Calculated properties

PET-OMat-S (machine-learned potential) predicts that AuHgGa2 in Cmcm has a VRH shear modulus G of 6.14 GPa, an E_VRH of 17.77 GPa, a Voigt-Reuss-Hill Poisson ratio ν_VRH of 0.446, a speed of sound (longitudinal, polycrystalline) of 2.428 km/s, a S-wave velocity of the polycrystalline material of 0.755 km/s and a θ_D^el of 93.28 K.
PET-OMAD-S (machine-learned potential) gives As8 B1 Ga4 In3 in P3m1, #156 a VRH shear modulus G of 30.57 GPa, an E_VRH of 78.83 GPa, a stiffness matrix element C11 of 100.3 GPa, a stiffness matrix element C12 of 45.76 GPa, a stiffness matrix element C13 of 32.98 GPa and a stiffness matrix element C33 of 140.0 GPa.
PET-MAD-S 1.6 (machine-learned potential) predicts that Cs2SnCl5Br in I4mm has a VRH shear modulus G of 6.18 GPa, an E_VRH of 15.72 GPa, a stiffness matrix element C11 of 20.79 GPa, a stiffness matrix element C12 of 4.81 GPa, a stiffness matrix element C13 of 9.10 GPa and a stiffness matrix element C33 of 16.28 GPa.
PET-OMat-S (machine-learned potential) predicts that Ge3 Ni2 in C2/c, #15 has a VRH shear modulus G of 31.36 GPa, an E_VRH of 85.39 GPa, a Voigt-Reuss-Hill Poisson ratio ν_VRH of 0.361, a speed of sound (longitudinal, polycrystalline) of 4.526 km/s, a S-wave velocity of the polycrystalline material of 2.109 km/s and a θ_D^el of 281.8 K.
SevenNet-l3i5 (machine-learned potential) predicts that Ge4SSe2Te in P2/m has a VRH shear modulus G of 31.47 GPa, an E_VRH of 78.81 GPa, a Voigt-Reuss-Hill Poisson ratio ν_VRH of 0.252, a speed of sound (longitudinal, polycrystalline) of 4.184 km/s, a S-wave velocity of the polycrystalline material of 2.408 km/s and a θ_D^el of 278.9 K.
SevenNet-l3i5 (machine-learned potential) predicts that V5CuFe4 in P4/mmm (remark: doubtful: it relaxed to a cell whose proportions differ from the given one's by over 8%) has a VRH shear modulus G of 38.08 GPa, an E_VRH of 106.2 GPa, a stiffness matrix element C11 of 208.7 GPa, a stiffness matrix element C12 of 154.9 GPa, a stiffness matrix element C13 of 149.1 GPa and a stiffness matrix element C33 of 189.5 GPa.
PET-OMat-S (machine-learned potential) gives BaWAs3 in C2/m a VRH shear modulus G of 16.84 GPa, an E_VRH of 43.58 GPa, a Voigt-Reuss-Hill Poisson ratio ν_VRH of 0.294, a speed of sound (longitudinal, polycrystalline) of 3.065 km/s, a S-wave velocity of the polycrystalline material of 1.655 km/s and a θ_D^el of 178.0 K.
EAM (force field) gives Al1 Co2 Cu5 in C2/m, #12 a VRH shear modulus G of 34.75 GPa, an E_VRH of 92.64 GPa, a Voigt-Reuss-Hill Poisson ratio ν_VRH of 0.333, a speed of sound (longitudinal, polycrystalline) of 4.197 km/s, a S-wave velocity of the polycrystalline material of 2.101 km/s and a θ_D^el of 304.8 K.